Relaxed structures from a DFT study of these cases:
- C on O's site with added H near the interface of amorphous Al2O3 on bixbyite In2O3(001)
- C on O's site near the interface of amorphous Al2O3 on bixbyite In2O3(001)

They can include metastable forms and reference structures, such as a clean host or a free molecule. Learned potentials proposed many of the starting structures, and made any amorphous part.

A periodic cell (Al44CHIn48O137, net moment 1 μB), relaxed in r2SCAN:
231
Lattice="10.1571 0 0 0 10.1571 0 0 0 26.5713" pbc="T T T"
O 6.498 4.05 0.1
O 1.954 4.534 0.245
O 3.877 9.48 0.333
In 2.671 7.779 0.933
In 0.206 9.84 1.048
In 7.871 2.704 1.099
In 0.08 4.972 1.063
In 7.592 7.764 1.129
In 5.284 0.583 1.236
In 2.7 2.805 1.21
In 5.337 5.444 1.236
O 9.308 1.249 2.074
O 1.19 6.45 2.127
O 6.301 9.105 2.124
O 4.199 4.04 2.198
O 3.998 6.804 2.317
O 1.714 9.179 2.394
O 3.65 1.352 2.52
O 8.727 4.147 2.458
O 6.779 6.347 2.513
O 9.065 8.67 2.452
O 6.5 1.752 2.609
O 1.365 3.648 2.661
In 7.817 0.129 3.313
In 2.65 5.265 3.296
In 0.468 7.775 3.635
In 4.908 2.69 3.743
In 9.968 2.685 3.654
In 5.51 7.763 3.66
In 2.661 0.167 3.97
In 7.769 5.226 4.044
O 3.994 8.724 4.745
O 8.751 1.273 4.847
O 1.342 1.728 4.821
O 6.435 3.674 4.823
O 9.076 6.828 4.782
O 6.778 9.194 4.842
O 3.666 4.178 4.865
O 1.708 6.37 4.871
O 4.091 1.33 5.237
O 9.202 4.043 5.219
O 6.291 6.434 5.238
O 1.24 9.132 5.184
In 0.149 0.503 6.219
In 2.64 2.74 6.178
In 7.796 2.701 6.211
In 0.11 5.618 6.198
In 2.665 7.797 6.185
In 7.729 7.786 6.204
In 5.221 9.983 6.202
In 5.224 4.875 6.254
O 6.389 1.34 7.156
O 1.18 4.112 7.228
O 4.054 6.394 7.213
O 9.166 9.132 7.162
O 6.875 4.157 7.531
O 3.635 9.197 7.537
O 1.691 1.275 7.586
O 9.115 1.737 7.637
O 8.722 6.399 7.557
O 1.296 6.907 7.615
O 6.391 8.744 7.62
C 3.973 3.486 7.78
In 7.758 0.161 8.392
In 2.53 5.378 8.455
H 3.358 3.319 8.673
In 0.484 2.708 8.768
In 5.691 2.691 8.811
In 4.855 7.79 8.756
In 9.921 7.824 8.768
In 2.677 0.17 9.111
In 7.791 5.26 9.099
O 6.407 6.825 9.843
O 9.12 3.665 9.89
O 1.322 8.768 9.901
O 8.709 9.224 9.946
O 6.82 1.275 9.959
O 4.011 1.687 10
O 1.702 4.147 10.003
O 3.608 6.397 9.971
O 6.422 4.079 10.341
O 9.199 6.447 10.337
O 4.092 9.136 10.32
O 1.237 1.377 10.365
In 7.803 2.714 11.315
In 0.134 4.884 11.324
In 5.248 5.603 11.281
In 2.68 7.835 11.32
In 7.72 7.793 11.291
In 0.118 10.004 11.319
In 5.188 0.52 11.354
In 2.672 2.667 11.38
O 4.14 4.033 12.172
O 6.282 9.131 12.25
O 9.184 1.373 12.404
O 1.232 6.435 12.351
O 6.8 6.367 12.617
O 6.423 1.81 12.651
O 8.762 4.125 12.667
O 4.031 6.876 12.688
O 9.092 8.769 12.65
O 1.679 9.198 12.679
O 1.359 3.65 12.772
O 3.62 1.303 12.885
In 7.674 0.131 13.45
In 2.735 5.275 13.385
In 0.397 7.742 13.813
In 4.924 2.74 13.873
In 9.994 2.735 13.947
In 5.513 7.745 13.945
In 7.869 5.318 14.167
In 2.562 0.062 14.309
O 3.819 4.256 14.819
O 8.916 6.99 14.888
O 6.976 8.963 14.902
O 4.157 9.032 15.021
O 1.063 1.415 15.102
O 6.716 3.572 15.095
O 8.681 1.127 15.219
O 5.8 1.239 15.218
O 2.131 6.294 15.248
O 6.102 6.148 15.267
O 9.336 4.171 15.359
O 1.103 8.906 15.459
Al 7.25 2.002 15.798
Al 8.001 8.08 15.966
Al 4.779 0.132 16.104
Al 10.134 0.18 16.111
O 3.344 1.159 16.287
Al 6.029 4.741 16.268
Al 3.057 4.936 16.288
O 1.603 3.875 16.427
Al 1.917 2.093 16.742
Al 0.059 4.782 16.738
Al 1.68 7.319 16.669
O 9.136 9.067 16.943
O 4.631 4.091 17.125
O 0.123 6.514 17.213
O 7.466 4.875 17.4
O 7.064 7.602 17.369
O 0.627 1.085 17.547
O 7.305 2.061 17.564
O 2.866 6.134 17.638
O 5.583 9.893 17.595
O 1.469 8.515 18.03
O 9.768 3.942 18.333
Al 8.005 3.471 18.421
Al 7.59 6.317 18.411
Al 9.873 8.13 18.372
O 2.452 2.778 18.48
Al 4.173 3.201 18.564
Al 5.859 8.297 18.586
Al 6.519 0.811 18.722
O 4.147 8.006 18.991
Al 0.757 0.703 19.282
O 5.016 1.815 19.382
Al 1.097 3.585 19.369
Al 3.387 6.237 19.393
O 6.203 6.59 19.403
Al 2.599 8.72 19.362
O 8.901 6.949 19.457
O 6.822 9.404 19.61
O 9.747 9.529 19.624
O 6.932 3.909 19.724
O 4.287 4.57 19.658
O 2.46 0.273 19.771
O 7.723 1.446 20.041
O 0.304 2.188 20.179
O 1.885 4.859 20.29
O 2.107 7.315 20.292
Al 5.943 5.311 20.6
Al 8.239 9.831 20.667
Al 3.937 1.018 20.773
Al 6.491 2.565 20.916
O 4.293 6.269 21.216
Al 8.567 6.782 21.259
Al 3.683 4.249 21.421
O 3.104 2.481 21.514
Al 9.265 2.269 21.567
Al 1.661 6.168 21.64
O 5.542 1.222 21.732
O 7.309 5.676 21.738
O 5.446 3.944 21.788
O 7.901 8.369 21.803
O 3.742 9.498 21.769
O 9.168 0.539 22.022
O 10.052 6.117 22.002
O 7.761 2.951 22.105
Al 3.992 7.725 22.195
O 0.153 3.392 22.508
O 2.511 4.682 22.722
Al 1.833 2.859 22.817
O 1.492 0.976 22.936
O 2.398 7.361 22.855
Al 6.936 4.238 23.082
Al 2.935 0 23.196
Al 6.947 8.292 23.344
Al 0.008 0.08 23.399
Al 9.95 4.957 23.402
Al 5.735 1.188 23.476
O 5.221 7.746 23.489
O 0.107 8.573 23.946
O 6.905 10.022 23.977
O 4.112 0.923 24.115
O 6.166 2.734 24.158
O 8.428 4.667 24.17
O 6.119 5.395 24.163
O 7.949 7.367 24.435
Al 1.753 7.713 24.533
O 1.669 3.147 24.598
O 0.848 5.882 24.557
O 2.49 9.362 24.652
O 9.497 1.059 24.779
Al 4.832 6.372 24.881
Al 2.332 4.876 25.125
O 4.115 4.599 25.315
Al 7.483 5.785 25.268
Al 7.929 0.358 25.369
O 3.135 6.823 25.433
Al 9.447 7.768 25.387
Al 0.473 2.257 25.567
Al 5.276 3.284 25.567
Al 3.232 0.483 25.741
O 6.02 6.75 26.281
O 0.876 8.079 26.316
O 8.61 9.15 26.297
O 4.228 2.019 26.419
O 1.597 1.177 26.52
O 6.945 1.182 26.507
O 9.594 3.233 26.546
O 8.789 6.343 26.542

A periodic cell (Al44CHIn48O137, charge -1), relaxed in r2SCAN:
231
Lattice="10.1571 0 0 0 10.1571 0 0 0 26.5713" pbc="T T T"
O 6.537 4.064 0.064
O 1.969 4.514 0.231
O 3.901 9.465 0.319
In 2.691 7.768 0.95
In 7.894 2.697 1.106
In 0.105 4.95 1.08
In 7.624 7.754 1.143
In 0.234 9.828 1.058
In 5.302 0.569 1.244
In 2.735 2.795 1.206
In 5.375 5.441 1.247
O 9.339 1.24 2.06
O 1.22 6.441 2.122
O 6.324 9.09 2.12
O 4.239 4.02 2.161
O 4.027 6.79 2.313
O 8.752 4.136 2.448
O 1.742 9.17 2.394
O 3.671 1.341 2.502
O 6.816 6.338 2.512
O 9.1 8.656 2.451
O 6.527 1.738 2.598
O 1.384 3.64 2.626
In 7.843 0.117 3.31
In 2.676 5.246 3.308
In 10.039 2.665 3.666
In 5.538 7.737 3.684
In 0.5 7.756 3.657
In 4.932 2.693 3.752
In 2.697 0.162 3.984
In 7.802 5.21 4.059
O 4.019 8.711 4.737
O 8.813 1.246 4.822
O 6.48 3.661 4.805
O 3.668 4.145 4.817
O 9.115 6.807 4.796
O 6.82 9.168 4.832
O 1.411 1.722 4.852
O 1.733 6.361 4.872
O 4.149 1.294 5.2
O 9.267 4.034 5.182
O 6.33 6.399 5.238
O 1.274 9.112 5.188
In 0.183 0.491 6.218
In 7.869 2.693 6.16
In 0.177 5.583 6.232
In 2.693 7.777 6.216
In 7.758 7.761 6.207
In 5.253 9.97 6.19
In 2.763 2.688 6.295
In 5.2 4.858 6.296
O 6.468 1.323 7.083
O 1.164 4.034 7.228
O 4.152 6.55 7.163
O 9.208 9.111 7.164
O 7.071 4.159 7.506
O 3.648 9.259 7.541
O 1.647 1.23 7.611
O 9.123 1.72 7.643
O 8.77 6.407 7.564
O 6.424 8.755 7.617
O 1.383 6.813 7.673
C 4.054 3.582 7.8
In 7.78 0.158 8.37
In 2.746 5.193 8.456
In 5.831 2.788 8.63
In 4.857 7.823 8.734
In 9.974 7.789 8.747
In 0.478 2.723 8.765
In 2.59 0.121 9.09
H 3.758 2.497 9.142
In 7.822 5.29 9.105
O 6.41 6.854 9.835
O 6.739 1.304 9.913
O 3.812 1.783 9.915
O 9.113 3.665 9.911
O 1.3 8.752 9.93
O 8.705 9.232 9.941
O 3.624 6.455 9.99
O 1.665 4.153 10.07
O 6.433 4.111 10.329
O 4.064 9.226 10.328
O 1.176 1.371 10.393
O 9.196 6.472 10.36
In 5.227 5.61 11.243
In 5.187 0.564 11.308
In 7.779 2.733 11.291
In 0.116 4.905 11.33
In 2.679 7.845 11.319
In 7.702 7.812 11.272
In 0.075 10.005 11.318
In 2.56 2.696 11.427
O 4.11 4.042 12.168
O 6.261 9.158 12.239
O 9.138 1.383 12.415
O 1.22 6.449 12.37
O 6.391 1.831 12.622
O 6.776 6.386 12.612
O 8.739 4.134 12.675
O 4.016 6.892 12.702
O 9.063 8.78 12.662
O 1.656 9.208 12.682
O 3.608 1.313 12.836
O 1.329 3.677 12.853
In 7.641 0.143 13.444
In 2.73 5.297 13.39
In 4.905 2.762 13.844
In 0.377 7.757 13.805
In 5.505 7.755 13.925
In 9.95 2.739 13.957
In 7.848 5.335 14.155
In 2.554 0.07 14.287
O 3.822 4.271 14.824
O 8.905 6.996 14.892
O 6.958 8.974 14.903
O 4.144 9.045 15.009
O 1.051 1.413 15.096
O 6.697 3.58 15.086
O 8.665 1.134 15.224
O 5.789 1.247 15.194
O 6.093 6.164 15.271
O 2.128 6.295 15.26
O 9.304 4.173 15.374
O 1.095 8.905 15.463
Al 7.232 2.013 15.789
Al 7.985 8.086 15.961
Al 4.773 0.14 16.089
Al 10.127 0.18 16.105
O 3.34 1.172 16.275
Al 6.01 4.748 16.258
Al 3.044 4.941 16.288
O 1.59 3.877 16.426
Al 1.907 2.094 16.729
Al 0.047 4.787 16.733
Al 1.67 7.325 16.665
O 9.125 9.071 16.939
O 4.622 4.094 17.129
O 0.113 6.518 17.213
O 7.448 4.88 17.396
O 7.057 7.609 17.37
O 0.621 1.084 17.541
O 7.286 2.065 17.555
O 2.851 6.132 17.644
O 5.573 9.894 17.584
O 1.462 8.515 18.032
O 9.755 3.944 18.327
Al 7.991 3.475 18.408
Al 7.584 6.321 18.405
Al 9.864 8.131 18.366
O 2.443 2.776 18.472
Al 4.164 3.195 18.561
Al 5.847 8.295 18.582
Al 6.51 0.809 18.715
O 4.138 8.001 18.987
Al 0.756 0.701 19.275
O 5.008 1.807 19.375
Al 1.089 3.588 19.356
Al 3.356 6.219 19.398
O 6.198 6.589 19.4
Al 2.596 8.717 19.363
O 8.896 6.95 19.453
O 6.811 9.402 19.605
O 9.74 9.53 19.616
O 6.923 3.904 19.716
O 4.28 4.559 19.66
O 2.456 0.271 19.767
O 7.718 1.439 20.029
O 0.303 2.188 20.169
O 1.873 4.877 20.255
O 2.1 7.32 20.299
Al 5.943 5.309 20.594
Al 8.233 9.83 20.662
Al 3.941 1.01 20.77
Al 6.497 2.562 20.911
O 4.292 6.262 21.213
Al 8.571 6.78 21.257
Al 3.699 4.24 21.423
O 3.111 2.477 21.506
Al 9.275 2.265 21.565
Al 1.663 6.164 21.642
O 5.55 1.217 21.726
O 7.314 5.671 21.724
O 5.454 3.939 21.784
O 7.903 8.367 21.798
O 3.746 9.492 21.758
O 9.172 0.535 22.014
O 10.053 6.111 21.999
O 7.77 2.95 22.091
Al 3.998 7.719 22.194
O 0.16 3.389 22.497
O 2.506 4.678 22.691
Al 1.838 2.852 22.808
O 1.499 0.966 22.919
O 2.404 7.356 22.854
Al 6.947 4.233 23.08
Al 2.94 10.148 23.19
Al 6.957 8.284 23.349
Al 0.014 0.072 23.394
Al 9.958 4.95 23.403
Al 5.748 1.179 23.473
O 5.23 7.745 23.481
O 0.115 8.567 23.94
O 6.92 10.017 23.974
O 4.122 0.913 24.099
O 6.179 2.729 24.143
O 6.133 5.397 24.147
O 8.436 4.658 24.163
O 7.961 7.353 24.43
O 0.864 5.87 24.544
Al 1.764 7.706 24.54
O 1.681 3.14 24.581
O 2.503 9.354 24.645
O 9.511 1.056 24.768
Al 4.843 6.356 24.882
Al 2.347 4.871 25.126
O 4.127 4.58 25.278
Al 7.488 5.764 25.281
Al 7.946 0.354 25.372
O 3.148 6.806 25.424
Al 9.456 7.76 25.388
Al 0.493 2.25 25.566
Al 5.297 3.276 25.563
Al 3.253 0.474 25.738
O 6.03 6.739 26.272
O 0.895 8.065 26.304
O 8.626 9.144 26.293
O 4.253 2.007 26.4
O 1.621 1.167 26.503
O 6.958 1.188 26.496
O 9.607 3.228 26.529
O 8.805 6.336 26.537

A periodic cell (Al44CHIn48O137, charge +1, net moment 2 μB), relaxed in r2SCAN:
231
Lattice="10.1571 0 0 0 10.1571 0 0 0 26.5713" pbc="T T T"
O 6.48 4.027 0.128
O 1.96 4.538 0.256
O 3.872 9.481 0.341
In 2.673 7.772 0.916
In 0.074 4.98 1.038
In 0.202 9.833 1.034
In 7.87 2.698 1.092
In 7.582 7.759 1.113
In 5.287 0.582 1.227
In 2.697 2.801 1.212
In 5.324 5.435 1.229
O 9.303 1.24 2.075
O 1.181 6.439 2.128
O 6.298 9.103 2.122
O 4.19 4.045 2.24
O 3.99 6.8 2.319
O 1.706 9.165 2.39
O 3.657 1.347 2.533
O 8.733 4.142 2.463
O 6.773 6.342 2.511
O 9.056 8.662 2.451
O 6.501 1.746 2.617
O 1.376 3.632 2.683
In 7.815 0.119 3.301
In 2.64 5.26 3.286
In 9.949 2.677 3.633
In 0.461 7.768 3.619
In 5.507 7.765 3.639
In 4.917 2.675 3.741
In 2.657 0.14 3.944
In 7.776 5.229 4.029
O 3.997 8.724 4.745
O 1.313 1.685 4.787
O 6.43 3.685 4.828
O 9.083 6.817 4.784
O 6.776 9.194 4.846
O 8.729 1.271 4.851
O 3.652 4.149 4.92
O 1.718 6.359 4.87
O 9.2 4.032 5.246
O 6.292 6.444 5.23
O 1.236 9.116 5.185
O 4.08 1.332 5.258
In 2.598 2.696 6.106
In 0.13 0.488 6.2
In 7.777 2.693 6.205
In 5.218 4.911 6.221
In 0.124 5.607 6.186
In 2.662 7.794 6.176
In 7.734 7.78 6.196
In 5.218 9.967 6.195
O 6.362 1.343 7.177
O 1.278 4.097 7.204
O 4.047 6.387 7.223
O 9.165 9.121 7.164
O 8.711 6.36 7.547
O 3.632 9.188 7.535
O 1.71 1.301 7.561
O 9.115 1.736 7.628
O 6.768 4.127 7.558
O 1.274 6.903 7.604
O 6.394 8.743 7.619
C 3.902 3.506 7.835
In 7.766 0.145 8.397
In 2.512 5.441 8.495
H 3.261 3.289 8.697
In 5.72 2.64 8.833
In 0.485 2.712 8.764
In 4.863 7.805 8.768
In 9.91 7.813 8.776
In 2.674 0.166 9.096
In 7.768 5.258 9.103
O 6.405 6.825 9.847
O 4.05 1.735 9.943
O 9.11 3.668 9.869
O 1.326 8.767 9.888
O 8.718 9.217 9.946
O 6.847 1.252 9.973
O 1.69 4.159 9.988
O 3.614 6.429 9.983
O 1.269 1.378 10.344
O 6.396 4.064 10.326
O 9.19 6.441 10.331
O 4.088 9.176 10.317
In 7.813 2.716 11.325
In 0.127 4.893 11.332
In 5.251 5.611 11.3
In 7.725 7.795 11.307
In 2.684 7.859 11.339
In 0.126 10.008 11.321
In 5.194 0.528 11.371
In 2.676 2.679 11.384
O 4.133 4.043 12.162
O 6.287 9.132 12.25
O 1.233 6.448 12.345
O 9.195 1.378 12.391
O 6.425 1.819 12.646
O 6.805 6.363 12.616
O 9.101 8.774 12.649
O 8.758 4.13 12.66
O 4.035 6.885 12.69
O 1.682 9.216 12.675
O 1.352 3.658 12.757
O 3.627 1.308 12.851
In 2.73 5.286 13.391
In 7.68 0.133 13.457
In 0.402 7.746 13.825
In 4.928 2.745 13.883
In 9.998 2.738 13.954
In 5.514 7.746 13.961
In 7.87 5.318 14.178
In 2.564 0.073 14.315
O 3.804 4.246 14.809
O 8.915 6.995 14.883
O 6.982 8.962 14.901
O 4.161 9.044 15.01
O 1.067 1.423 15.096
O 6.717 3.575 15.095
O 8.685 1.134 15.209
O 5.809 1.237 15.205
O 2.138 6.303 15.245
O 6.096 6.141 15.264
O 9.341 4.178 15.353
O 1.108 8.918 15.454
Al 7.254 2.005 15.8
Al 8.008 8.085 15.972
Al 4.785 0.137 16.102
Al 10.142 0.183 16.113
O 3.349 1.17 16.265
Al 6.04 4.742 16.281
Al 3.062 4.934 16.29
O 1.603 3.879 16.422
Al 1.923 2.101 16.745
Al 0.059 4.782 16.744
Al 1.689 7.312 16.68
O 9.142 9.072 16.941
O 4.632 4.091 17.119
O 0.126 6.515 17.208
O 7.477 4.874 17.402
O 7.067 7.599 17.367
O 0.635 1.088 17.545
O 7.308 2.064 17.562
O 2.873 6.134 17.638
O 5.588 9.897 17.59
O 1.473 8.516 18.028
O 9.775 3.942 18.336
Al 8.011 3.467 18.432
Al 7.594 6.317 18.415
Al 9.876 8.134 18.375
O 2.457 2.784 18.476
Al 4.178 3.206 18.567
Al 5.864 8.301 18.585
Al 6.52 0.815 18.723
O 4.151 8.012 18.987
Al 0.761 0.706 19.284
O 5.019 1.818 19.381
Al 1.103 3.586 19.377
Al 3.41 6.249 19.392
O 6.203 6.592 19.402
Al 2.601 8.723 19.363
O 8.905 6.951 19.457
O 6.827 9.409 19.607
O 9.751 9.532 19.622
O 6.934 3.915 19.727
O 4.291 4.576 19.657
O 2.463 0.275 19.77
O 7.727 1.454 20.037
O 0.307 2.189 20.182
O 1.893 4.846 20.313
O 2.112 7.31 20.286
Al 5.945 5.315 20.604
Al 8.242 9.836 20.665
Al 3.939 1.021 20.773
Al 6.493 2.569 20.916
O 4.298 6.275 21.216
Al 8.57 6.785 21.26
Al 3.68 4.251 21.422
O 3.106 2.481 21.518
Al 9.27 2.272 21.571
Al 1.664 6.17 21.637
O 5.544 1.224 21.732
O 7.309 5.682 21.744
O 5.446 3.947 21.79
O 7.904 8.373 21.801
O 3.744 9.5 21.772
O 9.169 0.542 22.023
O 10.056 6.12 22.005
O 7.763 2.953 22.107
Al 3.995 7.728 22.195
O 0.158 3.392 22.517
O 2.523 4.68 22.745
Al 1.839 2.859 22.824
O 1.494 0.977 22.944
O 2.4 7.359 22.854
Al 6.935 4.239 23.081
Al 2.937 0.002 23.198
Al 6.946 8.296 23.336
Al 0.01 0.08 23.396
Al 9.953 4.958 23.401
Al 5.735 1.19 23.474
O 5.222 7.743 23.493
O 0.111 8.573 23.946
O 6.902 10.023 23.975
O 4.113 0.925 24.123
O 6.168 2.732 24.164
O 8.43 4.67 24.171
O 6.118 5.39 24.171
O 7.949 7.374 24.431
Al 1.754 7.712 24.525
O 1.676 3.142 24.61
O 0.847 5.882 24.566
O 2.492 9.36 24.654
O 9.497 1.054 24.783
Al 4.834 6.377 24.88
Al 2.336 4.871 25.123
O 4.119 4.605 25.342
Al 7.49 5.796 25.251
Al 7.927 0.354 25.364
O 3.137 6.827 25.436
Al 9.451 7.769 25.379
Al 0.472 2.251 25.566
Al 5.274 3.28 25.569
Al 3.23 0.48 25.741
O 6.024 6.749 26.286
O 0.873 8.078 26.32
O 8.609 9.146 26.297
O 4.224 2.018 26.43
O 1.594 1.175 26.53
O 6.948 1.17 26.514
O 8.788 6.341 26.538
O 9.597 3.228 26.553

A periodic cell (Al44CHIn48O137, charge -1), relaxed in r2SCAN:
231
Lattice="10.1571 0 0 0 10.1571 0 0 0 26.5713" pbc="T T T"
O 6.51 4.063 0.081
O 1.948 4.523 0.24
O 3.882 9.475 0.325
In 2.671 7.779 0.947
In 7.872 2.704 1.108
In 0.083 4.961 1.086
In 7.604 7.763 1.147
In 0.209 9.839 1.064
In 5.284 0.578 1.245
In 2.704 2.803 1.217
In 5.351 5.449 1.248
O 9.312 1.251 2.072
O 1.196 6.454 2.125
O 6.306 9.102 2.127
O 4.209 4.033 2.174
O 4.007 6.803 2.314
O 1.72 9.178 2.394
O 3.649 1.35 2.506
O 8.724 4.146 2.459
O 6.792 6.345 2.515
O 9.077 8.668 2.459
O 6.504 1.75 2.603
O 1.358 3.654 2.651
In 7.822 0.13 3.326
In 2.656 5.267 3.304
In 4.912 2.698 3.747
In 9.981 2.684 3.677
In 0.478 7.769 3.659
In 5.521 7.753 3.685
In 2.674 0.163 3.979
In 7.771 5.22 4.067
O 3.999 8.723 4.737
O 8.763 1.268 4.849
O 1.363 1.722 4.823
O 6.434 3.67 4.828
O 3.671 4.184 4.831
O 9.093 6.819 4.795
O 6.793 9.184 4.843
O 1.716 6.373 4.874
O 4.114 1.312 5.202
O 9.201 4.041 5.211
O 6.314 6.418 5.236
O 1.253 9.126 5.191
In 0.161 0.501 6.232
In 2.684 2.726 6.203
In 7.796 2.705 6.221
In 0.141 5.596 6.224
In 2.682 7.795 6.214
In 7.742 7.774 6.218
In 5.231 9.987 6.205
In 5.191 4.871 6.292
O 6.396 1.34 7.148
O 1.133 4.042 7.201
O 4.147 6.527 7.157
O 9.189 9.118 7.169
O 6.89 4.165 7.53
O 3.645 9.25 7.541
O 1.671 1.247 7.598
O 9.108 1.729 7.641
O 8.744 6.394 7.565
O 6.414 8.758 7.623
O 1.358 6.836 7.653
C 3.936 3.589 7.79
In 7.762 0.17 8.393
H 3.345 2.947 8.449
In 2.688 5.265 8.439
In 4.863 7.811 8.746
In 0.48 2.717 8.763
In 5.63 2.718 8.778
In 9.961 7.799 8.761
In 2.676 0.178 9.12
In 7.789 5.259 9.098
O 6.418 6.838 9.838
O 6.794 1.292 9.945
O 9.107 3.663 9.891
O 1.324 8.771 9.908
O 8.718 9.224 9.943
O 3.996 1.687 10.036
O 1.678 4.148 10.031
O 3.625 6.421 9.985
O 6.412 4.088 10.343
O 9.2 6.452 10.344
O 4.095 9.142 10.327
O 1.226 1.38 10.374
In 5.189 0.528 11.346
In 7.787 2.717 11.296
In 0.134 4.886 11.315
In 5.24 5.613 11.262
In 2.682 7.832 11.309
In 7.722 7.798 11.276
In 0.112 10.007 11.309
In 2.661 2.69 11.366
O 4.14 4.044 12.185
O 6.282 9.137 12.251
O 9.177 1.376 12.405
O 1.229 6.437 12.361
O 6.795 6.378 12.617
O 6.425 1.814 12.658
O 8.76 4.125 12.666
O 4.025 6.885 12.704
O 9.087 8.774 12.652
O 1.674 9.198 12.682
O 1.365 3.655 12.801
O 3.612 1.316 12.903
In 7.674 0.135 13.441
In 2.737 5.281 13.386
In 0.393 7.749 13.803
In 9.989 2.739 13.937
In 4.919 2.751 13.861
In 5.513 7.755 13.933
In 7.868 5.325 14.155
In 2.56 0.067 14.299
O 3.843 4.285 14.832
O 8.917 6.994 14.893
O 6.972 8.976 14.904
O 4.151 9.037 15.03
O 1.059 1.415 15.107
O 6.715 3.58 15.093
O 8.676 1.13 15.224
O 5.787 1.254 15.229
O 6.114 6.168 15.274
O 2.121 6.293 15.258
O 9.332 4.171 15.362
O 1.099 8.905 15.465
Al 7.245 2.008 15.794
Al 7.992 8.082 15.961
Al 4.772 0.14 16.107
Al 10.128 0.183 16.108
O 3.338 1.163 16.309
Al 6.015 4.748 16.253
Al 3.052 4.947 16.29
O 1.603 3.878 16.434
Al 1.909 2.093 16.739
Al 0.058 4.789 16.731
Al 1.671 7.332 16.662
O 9.13 9.069 16.943
O 4.63 4.098 17.136
O 0.119 6.519 17.219
O 7.453 4.882 17.398
O 7.061 7.613 17.375
O 0.617 1.088 17.549
O 7.302 2.063 17.564
O 2.861 6.142 17.643
O 5.576 9.896 17.599
O 1.463 8.519 18.035
O 9.76 3.948 18.328
Al 7.995 3.481 18.41
Al 7.582 6.322 18.407
Al 9.866 8.131 18.369
O 2.444 2.778 18.485
Al 4.165 3.199 18.563
Al 5.851 8.301 18.586
Al 6.516 0.813 18.721
O 4.141 8.009 18.998
Al 0.752 0.704 19.281
O 5.013 1.816 19.385
Al 1.088 3.59 19.363
Al 3.37 6.233 19.396
O 6.197 6.591 19.403
Al 2.594 8.722 19.365
O 8.893 6.951 19.457
O 6.815 9.405 19.614
O 9.74 9.53 19.625
O 6.927 3.907 19.722
O 4.279 4.567 19.662
O 2.454 0.275 19.774
O 7.719 1.442 20.045
O 0.297 2.191 20.176
O 1.872 4.872 20.273
O 2.101 7.321 20.299
Al 5.939 5.31 20.596
Al 8.233 9.831 20.669
Al 3.934 1.017 20.774
Al 6.487 2.564 20.915
O 4.287 6.268 21.218
Al 8.562 6.783 21.259
Al 3.685 4.247 21.422
O 3.101 2.481 21.513
Al 9.259 2.268 21.563
Al 1.656 6.168 21.642
O 5.538 1.221 21.734
O 7.305 5.675 21.733
O 5.444 3.944 21.786
O 7.897 8.369 21.805
O 3.737 9.498 21.768
O 9.165 0.539 22.023
O 10.046 6.116 22.002
O 7.756 2.951 22.103
Al 3.987 7.725 22.196
O 0.146 3.393 22.501
O 2.499 4.683 22.705
Al 1.826 2.859 22.813
O 1.489 0.974 22.93
O 2.393 7.361 22.858
Al 6.933 4.238 23.084
Al 2.931 -0.001 23.196
Al 0.005 0.08 23.402
Al 9.946 4.955 23.404
Al 6.945 8.29 23.35
Al 5.734 1.187 23.479
O 5.218 7.749 23.487
O 0.101 8.573 23.946
O 6.906 10.023 23.978
O 4.11 0.92 24.11
O 6.162 2.736 24.154
O 8.423 4.666 24.169
O 6.118 5.401 24.155
O 7.947 7.363 24.436
Al 1.749 7.713 24.541
O 1.663 3.148 24.589
O 0.848 5.878 24.551
O 2.487 9.362 24.65
O 9.495 1.062 24.777
Al 4.829 6.365 24.885
Al 2.329 4.877 25.131
O 4.11 4.592 25.294
Al 7.475 5.777 25.28
Al 7.93 0.359 25.375
O 3.132 6.816 25.431
Al 9.443 7.768 25.393
Al 0.473 2.259 25.571
Al 5.276 3.283 25.569
Al 3.234 0.484 25.743
O 6.015 6.747 26.277
O 0.877 8.075 26.31
O 8.61 9.151 26.299
O 4.229 2.017 26.41
O 1.599 1.176 26.514
O 6.94 1.19 26.501
O 9.589 3.235 26.541
O 8.788 6.344 26.544
